Compound & System & Theory & Remark & net per-cycle Rh growth at 300 °C [atoms/nm²] \\
\hline
thermal ALD of Rh on Rh(111) from Rh(acetylacetonate)(CO)₂, followed by O₂ & doses: 10 Pa for 2 s then 100 Pa for 10 s, with 5 s purges, acac: acetylacetonate & a mean-field microkinetic model on RPBE//rev-vdW-DF2 (worse than guessing on published processes) & this model missed its lab check; depends on steps whose barriers are unknown; the model has no sink for the precursor's carbon, so any that stays limits growth; self-limited growth & 1.4 \\